According to PET-MAD-S 1.6 (machine-learned potential), tetragonal HfN2Zn (I-42d, no. 122) (+2.4% biaxial strain in the (001) plane, other dimensions held) has a strain energy of 13.90 meV atom⁻¹ and an average in-plane stress (σ_xx + σ_yy)/2 (tensile > 0) of 6.634 GPa.

According to MACE-MPA-0 (machine-learned potential), zinc blende magnesium telluride (+1.2% uniaxial strain along [110]) has a strain energy of 0.483 meV atom⁻¹ and a uniaxial tensile stress (negative in compression) of 0.372 GPa.

According to GFN1-xTB (tight binding), tetragonal Al5AsP4 (I-4m2, no. 119) (-2.4% uniaxial strain along [100]) has a strain energy of 3.969 meV atom⁻¹ and a uniaxial tensile stress (negative in compression) of -2.510 GPa.

At the PBEsol level, wurtzite cadmium telluride (+3% biaxial strain in the (11-20) plane) shows a strain energy of 12.08 meV atom⁻¹ and an average in-plane stress (σ_xx + σ_yy)/2 (tensile > 0) of 1.891 GPa.

According to r2SCAN, cubic aluminum vanadate (F-43m, no. 216) (+2% biaxial strain in the (001) plane) has a strain energy of 3.967 meV atom⁻¹ and an average in-plane stress (σ_xx + σ_yy)/2 (tensile > 0) of 1.525 GPa.

At the r2SCAN level, rutile GeO2 (P42/mnm) (-0.8% uniaxial strain along [001]) shows a strain energy of 0.921 meV atom⁻¹ and a uniaxial tensile stress (negative in compression) of -3.732 GPa.

According to PET-OMAD-S (machine-learned potential), monoclinic Ga4HfMo2Ti5 (C2/m, no. 12) (+2.4% biaxial strain in the (001) plane, other dimensions held) has a strain energy of 16.40 meV atom⁻¹ and an average in-plane stress (σ_xx + σ_yy)/2 (tensile > 0) of 6.594 GPa.

At the LDA level, tetragonal Ca2LiPSe (P4/mmm, no. 123) (-4.5% biaxial strain in the (001) plane) shows a strain energy of 49.51 meV atom⁻¹ and an average in-plane stress (σ_xx + σ_yy)/2 (tensile > 0) of -7.962 GPa.

At the EAM (force field) level, tetragonal Al2Co3W (P4/mmm, no. 123) (+1.5% biaxial strain in the (001) plane) (remark: doubtful: it relaxed to a cell whose proportions differ from the given one's by over 8%) shows a strain energy of 0.962 meV atom⁻¹ and an average in-plane stress (σ_xx + σ_yy)/2 (tensile > 0) of 0.746 GPa.

According to LDA, tetragonal AlAs2Ga2P (I-4m2, no. 119) (+3% uniaxial strain along [100]) has a strain energy of 7.119 meV atom⁻¹ and a uniaxial tensile stress (negative in compression) of 3.500 GPa.

At the PBEsol level, orthorhombic Bi2O7Sr2 (Imma, no. 74) (+1% biaxial strain in the (010) plane, other dimensions held) shows a strain energy of 2.397 meV atom⁻¹ and an average in-plane stress (σ_xx + σ_yy)/2 (tensile > 0) of 2.494 GPa.

At the PET-OMat-S (machine-learned potential) level, tetragonal Ag2CdGeS4 (I-42m, no. 121) (-1% uniaxial strain along [100]) shows a strain energy of 0.203 meV atom⁻¹ and a uniaxial tensile stress (negative in compression) of -0.279 GPa.

At the BEEF-vdW level, AlInWO6 (P312) (-2% biaxial strain in the (10-10) plane) shows a strain energy of 11.14 meV atom⁻¹ and an average in-plane stress (σ_xx + σ_yy)/2 (tensile > 0) of -8.064 GPa.

At the r2SCAN+rVV10 level, orthorhombic SSeTe4Zn6 (I222, no. 23) (-2.4% biaxial strain in the (010) plane) shows a strain energy of 10.28 meV atom⁻¹ and an average in-plane stress (σ_xx + σ_yy)/2 (tensile > 0) of -3.041 GPa.

According to rMS-RPBEl, wurtzite beryllium oxide (P6_3mc, no. 186) (+1% biaxial strain in the (10-10) plane) has a strain energy of 1.905 meV atom⁻¹ and an average in-plane stress (σ_xx + σ_yy)/2 (tensile > 0) of 4.628 GPa.

According to PBEsol, In2AlBN4 (I-4) (-1% uniaxial strain along [110]) has a strain energy of 0.972 meV atom⁻¹ and a uniaxial tensile stress (negative in compression) of -2.645 GPa.